AgGe3SbTe5 [R3m] was studied in r²SCAN+rVV10, where its enthalpy of formation equals -0.1 eV per atom. Within HSE, rhombohedral caesium germanium chloride is found to have a calculated E<sub>g</sub> of 2.3 eV. Within r²SCAN, Cs<sub>2</sub>ZnCoO<sub>4</sub> [Cmc2<sub>1</sub>] is found to have an average volume per atom of 19 Å3/atom. Within r²SCAN0, lithium yttrium fluoride (LiYF<sub>4</sub>) [P3] is found to have an enthalpy of formation of -4.1 eV per atom.